Computed values

We ran r²SCAN+D3(BJ) on a 2D sheet of PbZnTe2 in R3m, no. 160 (2L) (remark: doubtful) and found that its electron affinity is 4.26 eV.
We ran PBEsol on a neutral indium-site vacancy (VIn) (site 3 of 5) in Mg3AgIn12 in P4/mmm, no. 123 (32-atom supercell) and found that its density of states within about 0.4 eV of the Fermi level is 0.436 states/eV per atom.
We ran vdW-DF2 on Mg4La4N4S3O in Cm and found that its mean electron effective mass is 0.45 electron masses.
When InGaS2Se in Cm, no. 8 is calculated with PBEsol, the formation energy is -0.57 eV per atom.
When Pb2Sn2S3Te in Amm2, no. 38 is calculated with TASK, the mean electron effective mass is 0.28 electron masses.
We ran PBEsol on manganese-site gold (AuMn) in Sc2MnS4 in C2/m, no. 12 (1 in every 4 substituted) (remark: doubtful: the moment doesn't fit the electron count, so bands are partly filled on this k-mesh) and found that its calculated widest gap near the Fermi level is 0.344 eV.
We ran PBEsol on manganese-site copper (CuMn) in CsCl-type MnPd (1 in every 16 substituted) and found that its substitution energy is -0.25 eV.
We ran DD-r²SCANH on indium-site vanadium in cadmium indium oxide (CdIn2O4) in I4_1/amd, no. 141 (1 in every 8 substituted) and found that its calculated gap between filled and empty levels is 2.025 eV, its net spin moment of the cell is 2 μB and its largest spin moment on one atom is 1.684 μB.
We ran PBEsol on Rb2KOCl in Cmcm, no. 63 and found that its formation energy is -1.40 eV per atom.
We ran r2SCAN on the neutral lithium interstitial (Li(i)) in Na3Mg2BiO6 in C2/m, no. 12 (36-atom supercell) and found that its net spin moment of the cell is 0.997 μB and its largest spin moment on one atom is 0.149 μB.
When Sc3HfC2S2 in P3m1 is calculated with HSE06, the density of states within about 0.4 eV of the Fermi level is 0.215 states/eV per atom.
We ran optB88-vdW on a (100)-oriented film of Nb8V2Mo (≈8-Å-thick layer with the outermost V substituted by Ti, indices in the ordered crystal's lattice basis) and found that its density of states within about 0.2 eV of the Fermi level is 1.314 states/eV per atom.